orthorhombic copper(II) selenide (Pmmn, no. 59)
functional: rVV10
remark: doubtful
mean magnitude of the group velocity on the Fermi surface: 4.834 10⁵ m/s

tetragonal AgIn3 (P4/mmm, no. 123)
functional: HSEsol+SOC
mean magnitude of the group velocity on the Fermi surface: 11.30 10⁵ m/s

AuPbAs (P3m1)
functional: r2SCAN+rVV10
remark: doubtful
mean magnitude of the group velocity on the Fermi surface: 9.889 10⁵ m/s

tetragonal Pt2MgGa (P4/mmm, no. 123), in the unit cell of Pt2AgGa
functional: r²SCAN
remark: doubtful
mean magnitude of the group velocity on the Fermi surface: 9.239 10⁵ m/s

Ti3Au (I4/mmm)
functional: HISS
remark: doubtful
mean magnitude of the group velocity on the Fermi surface: 2.568 10⁵ m/s

ZrRhAuZn (I-4m2)
functional: HSE
mean magnitude of the group velocity on the Fermi surface: 3.105 10⁵ m/s

CaSn2Sb (P4/mmm), -3% biaxial strain in the (001) plane
functional: MS-B86bl
remark: doubtful
mean magnitude of the group velocity on the Fermi surface: 7.901 10⁵ m/s
strain energy: 13.23 meV/atom

tetragonal TiCoPtAl (I-4m2, no. 119)
functional: r2SCAN-L
mean magnitude of the group velocity on the Fermi surface: 2.419 10⁵ m/s

cubic ordered Cd0.5Zn0.5Rh (Fm-3m, no. 225)
functional: r²SCAN
remark: doubtful
mean magnitude of the group velocity on the Fermi surface: 5.321 10⁵ m/s

cubic Ir3Rh (Pm-3m, no. 221)
functional: N12
remark: doubtful
mean magnitude of the group velocity on the Fermi surface: 5.415 10⁵ m/s

cubic Ir3In (Pm-3m, no. 221), in the unit cell of Pt3In
functional: optB86b-vdW
remark: doubtful
mean magnitude of the group velocity on the Fermi surface: 2.999 10⁵ m/s

rhombohedral CaNiLiGa (R3m, no. 160)
functional: HSE
remark: doubtful
mean magnitude of the group velocity on the Fermi surface: 5.171 10⁵ m/s

cubic Au3Cd (Pm-3m, no. 221)
functional: N12-SX
remark: doubtful
mean magnitude of the group velocity on the Fermi surface: 13.53 10⁵ m/s

rhombohedral PtCoO2 (R-3m, no. 166), +3% equibiaxial strain in (10-10)
functional: optB86b-vdW
mean magnitude of the group velocity on the Fermi surface: 4.109 10⁵ m/s
strain energy: 27.72 meV/atom
avg. in-plane stress (+ = tension): 13.99 GPa

RbSi (P3m1)
functional: r2SCAN+D4
remark: doubtful
mean magnitude of the group velocity on the Fermi surface: 3.275 10⁵ m/s

rhombohedral Hf2ZnN (R-3m, no. 166), +2.4% equibiaxial strain in (0001), other strain components zero
functional: r2SCAN+D3(BJ)-ATM
remark: doubtful
mean magnitude of the group velocity on the Fermi surface: 5.017 10⁵ m/s

Rh3Cu (P4/mmm)
functional: r²SCAN
remark: doubtful
mean magnitude of the group velocity on the Fermi surface: 4.041 10⁵ m/s

tetragonal HfIrRh2 (P4/mmm, no. 123)
functional: vdW-DF3-opt2
mean magnitude of the group velocity on the Fermi surface: 4.520 10⁵ m/s

orthorhombic lutetium monosilicide (Cmcm, no. 63), in the unit cell of HfSi
functional: LAK
remark: doubtful
mean magnitude of the group velocity on the Fermi surface: 4.911 10⁵ m/s

NbGa (Cmcm)
functional: r²SCAN
mean magnitude of the group velocity on the Fermi surface: 4.554 10⁵ m/s

tetragonal LaZrPd2 (P4/mmm, no. 123)
functional: BEEF-vdW
remark: doubtful
mean magnitude of the group velocity on the Fermi surface: 3.323 10⁵ m/s

cubic MgScPtRh (F-43m, no. 216)
functional: r²SCAN
mean magnitude of the group velocity on the Fermi surface: 4.212 10⁵ m/s
free-carrier plasma energy averaged over all directions: 4.723 eV
(ρλ)_avg over directions: 12.97 10⁻¹⁶ Ω m²

tetragonal zirconium monosulfide (P4/nmm, no. 129), -0.8% equibiaxial strain in (110)
functional: TM
remark: doubtful
mean magnitude of the group velocity on the Fermi surface: 4.755 10⁵ m/s

Zr3Zn (Pm-3m)
functional: HSE
remark: doubtful
mean magnitude of the group velocity on the Fermi surface: 2.993 10⁵ m/s

tetragonal YGaSi2 (P4/mmm, no. 123)
functional: r²SCAN
remark: doubtful
mean magnitude of the group velocity on the Fermi surface: 7.948 10⁵ m/s

hexagonal RhIn (P6_3/mmc, no. 194), in the unit cell of PdIn
functional: DFT-LDA
remark: doubtful
mean magnitude of the group velocity on the Fermi surface: 2.446 10⁵ m/s

tetragonal Sc2RuIn (P4/mmm, no. 123)
functional: MS2
remark: doubtful
mean magnitude of the group velocity on the Fermi surface: 5.698 10⁵ m/s

orthorhombic CuPtAl2 (Cmmm, no. 65)
functional: r2SCAN+SOC
remark: doubtful
mean magnitude of the group velocity on the Fermi surface: 10.49 10⁵ m/s

tetragonal Y2NiMg (P4/mmm, no. 123), in the unit cell of Y2NiZn
functional: LDA (VWN)+SOC
remark: doubtful
mean magnitude of the group velocity on the Fermi surface: 3.774 10⁵ m/s

trigonal BaSbAs (P3m1, no. 156)
functional: TASK
remark: doubtful
mean magnitude of the group velocity on the Fermi surface: 6.521 10⁵ m/s

monoclinic MoRu (P2_1/m, no. 11)
functional: r²SCAN
remark: doubtful
mean magnitude of the group velocity on the Fermi surface: 4.477 10⁵ m/s

L10 NiFe, +1.5% equibiaxial strain in (110)
functional: vdW-DF2
remark: doubtful
mean magnitude of the group velocity on the Fermi surface: 4.172 10⁵ m/s